Simulation summary

pseudomorphic Ru on monolayer h-BN
functional: rev-vdW-DF2
remark: the same calculation in r2SCAN+rVV10 missed its lab check on wetting
layer 1 addition energy per atom, relative to the equilibrium bulk metal (negative: wets): 2.33 eV
energy per atom to add ML 2, referenced to strain-free bulk metal: 0.12 eV
energy per atom to add ML 3, referenced to strain-free bulk metal: 0.38 eV
areal energy cost of depositing the first monolayer from the bulk metal (negative if favorable): 6.85 J m⁻²
mean adatom binding energy in the first ML, gas-phase atom reference (positive = bound): 4.83 eV